Formula  Space group  System  Functional  Result
Al4CuPt2  R-3m, rhombohedral  -  RPA@r²SCAN  energy of formation -0.8 eV per atom
AuAgS  P1, triclinic  P1 order with 62% unlike pairs  rev-vdW-DF2  mean electron mass 0.37 electron masses